Crystal; Symmetry; System; Theory; Result
Mo1 O6 Sr2 Ti1; I4/m, #87; -; PBEsol; "lattice constant a 5.543 Å; lattice constant c 7.843 Å; density 5.721 g/cm³; mean distance to the nearest neighbour 2.114 Å"
F4 Hf2 S1 Se1; P4/mmm, #123; +5.4% shear deformation between [001] and [110]; HSE06@PBE; calculated band gap 2.17 eV